Computed values

- AlN (P63mc) with Te on 1.39% of the N sites (6.7×10²⁰ cm⁻³), periodic array of neutral dopants, at the undoped r2SCAN lattice, site symmetry m, no spin-orbit coupling: LAK on r²SCAN geometries (remark: not checked against measurements) total magnetization per dopant atom 1 μB, magnetic moment of the tellurium atom 0.00 μB, contribution of Te's neighbours to the magnetic moment 0.15 μB
- β-Ga2O3 (C2/m) with Ce on 1.67% of the Ga sites (6.3×10²⁰ cm⁻³), periodic array of neutral dopants, site beside 6 O, at the undoped r2SCAN lattice, no spin-orbit coupling: LAK on r²SCAN geometries (remark: not checked against measurements; dopant states pin the Fermi level, so the carrier count is an estimate) total magnetization per dopant atom 0.83 μB, magnetic moment of the cerium atom 0.85 μB, contribution of Ce's neighbours to the magnetic moment -0.04 μB
- germanium-doped InAlP2 (P-4m2) containing 6.8×10²⁰ cm⁻³ of substitutional Ge_In (6.25% of that sublattice), chemically ordered alloy, periodic neutral impurities, r2SCAN lattice of the undoped host, spin-orbit coupling neglected: TASK on r²SCAN geometries (remark: not checked against measurements) total magnetization per dopant atom 0.98 μB, magnetic moment of the germanium atom 0.20 μB, contribution of Ge's neighbours to the magnetic moment 0.29 μB
- cubic BN (F-43m) with Zn/(Zn+B) = 3.12% (2.7×10²¹ cm⁻³), periodic dopants in charge state q = 0, undoped lattice parameters from r2SCAN, w/o SOC: HSE06 on r²SCAN geometries (remark: not checked against measurements; unreliable, as the coarse k-mesh may polarize the carriers falsely; its carriers are neither clearly free nor bound) total magnetization per dopant atom 1 μB, magnetic moment of the zinc atom 0.11 μB, contribution of Zn's neighbours to the magnetic moment 0.41 μB
- R3m InGaZnO4 with W substituted for 4% of the Zn atoms (4.9×10²⁰ cm⁻³), Ga/Zn layer-ordered crystal, charge-neutral dopants repeated periodically, cell at the pristine-host r2SCAN lattice, dopant site 3m, spin-orbit omitted: r²SCAN (remark: not checked against measurements) total magnetization per dopant atom 2.02 μB, magnetic moment of the tungsten atom 1.49 μB, contribution of W's neighbours to the magnetic moment 0.13 μB
- AlN (P63mc) with Sn on 1.39% of the Al sites (6.7×10²⁰ cm⁻³), periodic array of neutral dopants, at the undoped r2SCAN lattice, no spin-orbit coupling: TASK on r²SCAN geometries (remark: not checked against measurements) total magnetization per dopant atom 1 μB, magnetic moment of the tin atom 0.21 μB, contribution of Sn's neighbours to the magnetic moment 0.48 μB
- titanium-doped GaAs (F-43m) with a dopant concentration of 6.9×10²⁰ atoms/cm³ (3.12% of the gallium replaced), periodically repeated neutral impurity with -42m point symmetry, at the pure host's r2SCAN lattice constants, SOC not included: r²SCAN (remark: not checked against measurements; another form is close in energy, and other methods may prefer it) total magnetization per dopant atom 1 μB, magnetic moment of the titanium atom 0.83 μB, contribution of Ti's neighbours to the magnetic moment -0.07 μB
- γ-InSe (R3m) with 6.25 % of the In atoms substituted by Ge, i.e. 1.1×10²¹ Ge per cm³, bulk layered material, dopants in the neutral charge state, periodically repeated, on the site beside 3 Se and 1 In above the midplane of its layer (along z), pristine-host r2SCAN+rVV10 cell, 3m point symmetry, without SOC: TASK on r²SCAN+rVV10 geometries (remark: not checked against measurements; another form is close in energy, and other methods may prefer it; its carriers are neither clearly free nor bound) total magnetization per dopant atom 0.58 μB, magnetic moment of the germanium atom 0.11 μB, contribution of Ge's neighbours to the magnetic moment 0.20 μB